Calculated properties

SiO2(101) (α-cristobalite, 4.9 single silanols/nm²), band of the O-H stretch of hydrogen-bonded OH bonded to Si (the 4th highest in wavenumber of 4 such; one mode per cell) at the reacting site before the step Si-O-H* + HfCl4 → Si-O-HfCl3* + HCl (earlier: SiCl4 binds at O-H and loses Cl as HCl, then H2O replaces the grafted group's Cl with OH, releasing HCl (three times)), 1.6 nm² cell; rev-vdW-DF2; bond length averaged over the stretching bonds: 0.993 angstrom